Formula, Space group, System, Method, Remark, Result, experiment
bare TiN(100) surface relative to an amorphous Si3N4 surface with NH2 and NH densities of 4.3 and 4.3 nm⁻², -, "initial uptake of tricarbonyl(2,3-dimethylbutadiene)ruthenium after the inhibitor butanal (100 Pa; a layer with a one-molecule gap in each cell wherever it stays), precursor partial pressure 10 Pa", transition-state theory on optB88-vdW//r2SCAN+rVV10 (no better than guessing on published processes), "r2SCAN+rVV10 missed its lab check on sticking probabilities; first steps on ideal surfaces, not a film's selectivity; one patch of a glass that a learned potential made; the limits are for a further step that takes 1 s or no time; the slab has a lower form; this approach missed its lab check on selectivity; uptake on TiN(100) is rough", "lower bound on log₁₀(r_TiN(100)/r_Si3N4) at 150 °C -19.2; lower bound on log₁₀(r_TiN(100)/r_Si3N4) at 250 °C -18.6; lower bound on log₁₀(r_TiN(100)/r_Si3N4) at 350 °C -18.2; upper estimate of the log10 relative uptake rate, TiN (100) versus Si3N4, at 150 °C -9.6; upper estimate of the log10 relative uptake rate, TiN (100) versus Si3N4, at 250 °C -8.2; upper estimate of the log10 relative uptake rate, TiN (100) versus Si3N4, at 350 °C -7.3", -
pristine molybdenum (110) substrate, -, "C atom (in C4F4; bonded to F and 2 C, and to Mo of the surface) of reacted hexafluorobutadiene (split into C4F4 (on Mo) and 2 × F (on Mo)), adsorption density 0.89 nm⁻²", r2SCAN ΔSCF on r2SCAN+rVV10 geometries, "its lab check passed, but had no case like this; other products may be lower", Fermi-referenced C 1s XPS binding energy calibrated to a single measured peak 286.23 eV, -
N2 O1 Si2, Cmc2_1, "nitrogen–silicon divacancy (v_N–v_Si), charge 0, spin 1/2, about C1 symmetry, nucleus: Si with 1 O at 1.63 Å and 3 N at 1.72 to 1.73 Å, 1.72 Å from the atom with the most spin, mean of 2 alike", r2SCAN on HSE06 geometries, -, Voronoi spin population of the atom 0.002 electrons, -
"ABC-type thermal ALD of RhAl on Al/Rh-terminated RhAl(110) (A = [RhCl(PF3)2]2, B = Al(CH3)2Cl, C = H2)", -, "doses: 10 Pa for 2 s then 100 Pa for 10 s then 100 Pa for 10 s, with 5 s purges", a mean-field microkinetic model on r2SCAN+rVV10//rev-vdW-DF2 (worse than guessing on published processes), "this model missed its lab check; growth from the precursor alone may be false; self-limited growth; the cycles swing, perhaps falsely, and their mean is taken", net Al atom uptake per ALD cycle at 200 °C 10 atoms/nm²; net Rh atom uptake per ALD cycle at 200 °C 11 atoms/nm², -
0.25 ML O(hcp)/Ru(0001)-(2×2), -, "C atom (bonded to 2 O and C) of intact adsorbed CF3COOH, adsorption density 0.99 nm⁻²", RPBE ΔSCF on r2SCAN+rVV10 geometries, not checked against measurements, binding-energy shift ΔE_B of the C 1s level from that of C bound to 2 O and one C in gaseous CF3COOH after addition of the adsorbate-free surface's work function φ -3.55 eV, -
MoCl4, P-31m, -, RPBE//rev-vdW-DF2, not checked against measurements; has imaginary modes; open d shells are described poorly without a U, E_form -0.71 eV/atom, MoCl4 (phase not stated): formation enthalpy -477 kJ/mol (298 K)
interstitial Ru in amorphous HfAl2O5, -, Fermi energy at midgap, DD-PBE0 on r2SCAN geometries, not checked against measurements; a learned potential made the glass, lowest-energy charge state 2 e, -
O at the Σ7 (321) symmetric tilt boundary with a [-111] tilt axis in fcc rhodium, -, boundary loaded with 1.23 solute atoms per nm², DFT-r2SCAN, this method missed its lab check, energy change on moving the solute from its most stable bulk Rh site to the most stable segregation site (negative if bound) -1.00 eV, -
the gas-phase reaction InCl2(NSi2H6) → InCl2 + NSi2H6, -, NSi2H6: disilylamido, PBE0-D3(BJ), -, length of the In-N bond to the dissociating ligand before dissociation 2.016 Å; total Wiberg-Mayer bond index to the leaving ligand 0.84; relaxed bond stiffness (inverse compliance) of the bond being cleaved 284 N/m; net Bader charge on the leaving group in the reactant -0.50 e; electronic dissociation energy to unrelaxed fragments 317 kJ/mol, -
c-In2O3, -, "Sc at the In position, In site with C2 symmetry, neutral charge state, defect concentration 1 × 10²⁰ cm⁻³", HSE06 (partly with r2SCAN force constants) + T-matrix and Boltzmann transport, the same calculation in r2SCAN missed its lab check, "κ_L (300 K, defect mass perturbation only) 12.4 W/(m K); LTC at 300 K with the defect modelled solely by changes in interatomic force constants 12.7 W/(m K)", -
zinc-blende GeSi, F-43m, "W at the Ge position, ordered supercell, q = 0, 2 unpaired spins", PBEsol (partly with r2SCAN force constants) + T-matrix, "not checked against measurements; leaves out scattering by the defect's spin or reorientation; from a small supercell, whose images affect the defect strongly; the real, disordered material conducts heat much less well", frequency of resonant phonon scattering 1.9 THz, -
isolated system of one neutral iodine atom and one neutral rhenium atom, -, "pair energy minus the sum of the isolated-atom energies, lowest state found", scalar-relativistic CCSD(T), "not checked against measurements; lacks spin-orbit coupling, which matters here; less sure, as one determinant describes the pair poorly", interaction energy at a separation of 2.4 Å -1.562 eV, -
amorphous In-Ga-Zn oxide (In:Ga:Zn = 2:1:1), -, "Ga atom (bonded to 5 O; to 4 O without the defect; 2.39 Å from the defect) at interstitial H (charge -1; as a hydroxyl; nearest metals Ga at 2.4 Å, Zn at 2.6 Å, Ga at 2.6 Å, Ga at 2.6 Å and In at 2.9 Å)", HSE06 on r2SCAN geometries, "such values missed their lab check; a learned potential made the glass; the structure isn't a minimum in HSE06; metals trap two of the electrons, and in HSE06 such forms are almost never as stable as charge +1; includes a lasting rearrangement of the glass", ⁷¹Ga quadrupolar coupling constant C_Q 23.1 MHz, -
gaseous CH3C(O)CHCCH2, -, "10 Pa partial pressure, N2 buffer gas at 100 Pa", unimolecular rate theory on ωB97M(2)//PBE0-D3(BJ), the same calculation in ωB97M-V missed its lab check on main-group rates; faster routes may be missing, common logarithm of the upper bound to the total one-step unimolecular thermal decomposition rate in s⁻¹ at 100 °C -25.1; common logarithm of the upper bound to the total one-step unimolecular thermal decomposition rate in s⁻¹ at 200 °C -15.6; common logarithm of the upper bound to the total one-step unimolecular thermal decomposition rate in s⁻¹ at 300 °C -9.5; common logarithm of the upper bound to the total one-step unimolecular thermal decomposition rate in s⁻¹ at 400 °C -5.1; temperature giving an upper bound of 0.01 s⁻¹ on the total first-order rate constant for one-step unimolecular decomposition 500 °C, -
non-crystalline Ga-Zn oxide of metal composition Ga:Zn = 1:1, -, "O atom (bonded to 2 Ga and 1 Zn; to 2 Ga and 2 Zn without the defect; 2.82 Å from the defect) at an O vacancy (charge 0; the missing O was bonded to 1 Ga and 3 Zn; nearest metals Zn at 1.5 Å, Ga at 1.7 Å, Zn at 1.8 Å, Zn at 2.5 Å and Ga at 3.3 Å)", DFT-r2SCAN, such values missed their lab check; a learned potential made the glass, ¹⁷O C_Q 3.55 MHz; η (EFG) 0.46, -
amorphous In-Ga oxide (In:Ga = 1:1), -, "O atom (neighbours Ga at 1.84 Å (which has 4 O), Ga at 1.89 Å (4 O), In at 2.23 Å (5 O); 2.31 Å from the defect) at interstitial H (charge -1; as H on metal; nearest metals Ga at 1.6 Å, In at 1.8 Å, Ga at 3.3 Å, In at 3.3 Å and In at 3.5 Å)", LAK ΔSCF on r2SCAN geometries, "not checked against measurements; a learned potential made the glass; usually not the lowest form at this charge; includes a lasting rearrangement of the glass; without the cell's charged background, about 0.2 eV higher per unit of positive charge", O 1s core-level binding energy shift relative to the O average in the defect-free film -0.22 eV, -